{"formula": "W2ReSi6", "sg": "C2/m, monoclinic", "xc": "DFT-r2SCAN", "B0 [GPa]": 237}
{"formula": "Mg10ZnO10(OH)F(0001) slab", "sg": "R3m, rhombohedral", "case": "against: CdTe", "xc": "HSE06, as a correction to r2SCAN+rVV10", "remark": "from the mean of two unlike faces", "IP_HSE06 [eV]": 8.22, "HSE06 electron affinity [eV]": 3.80}